First-principles data

Formula	Space group	Functional	Remark	E_form [eV atom⁻¹]
orthorhombic SrCdCu4O6	Pmm2	SevenNet-0 (machine-learned potential)	-	-1.04
tetragonal La2Pt4Al3Si	P-4m2	rVV10	doubtful: it includes the strain energy of another functional's geometry	-1.06
Sn3Ge5Pb6	Cm	r2SCAN meta-GGA	-	0.16
monoclinic AlSc2InN4	P2/m	DFT (PBEsol)	-	-1.24